DFT results

Si, interstitial chromium complexed with substitutional zinc, charge +1, spin 3/2, about C3v symmetry, nucleus: Si with 4 Si at 2.34 to 2.35 Å, 4.9 Å from the atom with the most spin, mean of 3 alike; PBEsol on HSE06 geometries (remark: may be spin-contaminated; the isotropic part lacks core polarization); ²⁹Si isotropic hyperfine coupling constant -7.71 MHz; ²⁹Si dipolar hyperfine coupling T (A∥ = a_iso + 2T) -0.76 MHz
4H-SiC, beryllium-on-silicon substitution complexed with a boron-on-carbon substitution, 4H polytype, charge -2, spin 1/2, on the hexagonal site of Si and the quasi-cubic site of C, about Cs symmetry, nucleus: Si with 3 C at 1.89 to 1.91 Å and 1 B at 1.91 Å, 1.91 Å from the atom with the most spin, mean of 2 alike; r²SCAN on HSE06 geometries (remark: the isotropic part lacks core polarization); ²⁹Si isotropic hyperfine coupling constant 19.9 MHz; ²⁹Si dipolar hyperfine coupling T (A∥ = a_iso + 2T) -1.87 MHz